crystal	case	method	remark	result
Ruddlesden-Popper Sr4Ti3O10 with 2 La for Sr and 2 Sc for Ti in 2 formula units	lowest arrangement found, stress-free, space group P1, the ideal Ruddlesden-Popper cell's axes a ≤ b, single domain at 0 K and fixed strain	DFT-LDA	the same calculation in r2SCAN+rVV10 missed its lab check; the Ruddlesden-Popper cell can't hold tilts that may lower it	permittivity between fields of ±1 MV/cm (along a) 71.4; polarization induced by 1 MV/cm (along a, in the stiffer sense) 5.57 μC/cm²; energy density stored at 1 MV/cm (along a, in the stiffer sense) 2.60 J/cm³; polarization induced by 1 MV/cm (along a, in the softer sense) 6.90 μC/cm²; energy density stored at 1 MV/cm (along a, in the softer sense) 3.30 J/cm³
dissociation of adsorbed MoO(C₆H₆) into adsorbed Mo(C₆H₆) and O on O-precovered Mo(110) (10.7 O atoms per nm²)	1.12 nm² cell	harmonic transition-state theory on optB88-vdW//rev-vdW-DF2	the same calculation in rev-vdW-DF2 missed its lab check on clean surfaces' barriers; the layer rearranges into a higher form than its reference, and a lower one may exist; the layer has a lower arrangement that the search missed; the barrier may be far too high, as the path may not begin at the reactant's lowest pose; may be too fast, as any rise to the separated fragments isn't counted	log10 of the forward rate constant in s⁻¹ (300 °C) -1.3
rhombohedral perovskite LaAlO₃	nearest-neighbor Ca_{La}–Ca_{La} pair, in its lowest form at each charge	HSEsol	rough, as the host's stress is far from linear; one charge would lose its carrier to a band; not checked against measurements	pressure coefficient of the transition level's height above the valence band (+1/0) 18 meV/GPa; pressure coefficient of the transition level's depth below the conduction band (+1/0) -29 meV/GPa
amorphous In-Ga-Zn oxide (In:Ga:Zn = 4:2:3)	O atom (bonded to 1 In and 3 Ga; 2.80 Å from the defect) at an O vacancy with one H 2.8 Å away (charge -1; as H on metal; the missing O was bonded to 3 In; the metals nearest to the vacant site are In at 1.9 Å, In at 2.0 Å, In at 2.5 Å, In at 3.1 Å and In at 3.2 Å)	r²SCAN	such values missed their lab check; a learned potential made the glass; metals trap two of the electrons, and in HSE06 such forms are almost never as stable as charge +1	quadrupole coupling C_Q of ¹⁷O -3.58 MHz; field-gradient asymmetry η 0.41